Calculated properties

formula, space group, system, method, remark, IP [eV], lab value
LaAgO2, R-3m, "(11-20) surface, 5.8 Å film", PBE+D3, -, 3.93, -
trigonal MoSSe, P3m1, "atomically thin sheet, 2 layers", HSE06 hybrid DFT, -, 6.20, -
rock-salt LiH, -, "(001)-oriented surface, 4.0 Å film", PBE0@PBE, -, 5.09, -
orthorhombic SrZrO3, Pnma, "(100)-oriented surface, 8.7 Å film", r2SCAN meta-GGA, -, 6.06, -
orthorhombic GeSe2, Fdd2, "(010)-oriented surface, 10.1 Å film", DFT (PBE), -, 5.82, -
rhombohedral Bi2Te3, R-3m, "atomically thin sheet, 3 layers", r2SCAN+D3(BJ), -, 5.04, Bi2Te3 (R-3m): ionisation energy 5.3 eV (photoemission threshold)
Bi3SbTe6, Cm, "sheet, 1 layer", PBE+D3, doubtful, 5.28, -
orthorhombic Na2LiN3O6, Imm2, "(010)-oriented surface, 10.3 Å film", PBE+D4, -, 5.17, -
trigonal Cd2HgSeTe2, P3m1, "(11-20)-oriented surface, 4.5 Å film", DFT (PBEsol), -, 5.35, -
trigonal Al2GaB3N3P3, P31m, "(10-10)-oriented surface, 4.8 Å film", PBE+D3(BJ), -, 5.59, -
rock-salt AgCl, -, "(110)-oriented surface, 3.8 Å film", PW91, -, 6.10, AgCl (Fm-3m): ionisation energy 6 eV (photoemission threshold)
zircon-type CaCrO4, -, "(110)-oriented surface, 7.8 Å film", WC, doubtful, 7.20, -
monoclinic TiGeO4, P21/c, "(001)-oriented surface, 7.4 Å film", optB88-vdW, -, 6.81, -
rhombohedral In3GaAlSb5, R3m, "(11-20)-oriented surface, 6.8 Å film", r2SCAN meta-GGA, -, 4.89, -
rhombohedral AlBAsSb, R3m, "(11-20)-oriented surface, 5.8 Å film", r2SCAN meta-GGA, -, 4.30, -
InGa3Se4, Cm, "sheet, 2 layers", PBE+D3(BJ), doubtful, 5.45, -